| crystal | system | method | remark | result |
|---|---|---|---|---|
| non-polar orthorhombic (Pbcn) Hf0.75Zr0.25O2 with Mg on 3.12% of the cation sites and compensating vacancies on 1.56% of the O sites | stress-free, one quasi-random Hf23Zr8MgO63 cell | r2SCAN+rVV10 | - | effective coordination number of Mg 4.9; mean bond length of Mg 2.036 Å; effective coordination number of Hf 5.8; mean bond length of Hf 2.078 Å; effective coordination number of Zr 5.6; mean bond length of Zr 2.089 Å |
| oxidative addition reaction RuCl2(CO)2 + CH3CH2I → Ru(C2H5)Cl2I(CO)2 in the gas phase | - | transition-state theory with Eckart tunneling on ωB97M-V//ωB97X-D3(BJ) | this method missed its lab check on rates; may be far slower at low pressure; backside and radical paths weren't searched | log10 of the reaction probability per collision (100 °C, high-pressure limit) -10.8; log10 of the reaction probability per collision (200 °C, high-pressure limit) -9.8; log10 of the reaction probability per collision (300 °C, high-pressure limit) -9.2; log10 of the reaction probability per collision (400 °C, high-pressure limit) -8.7 |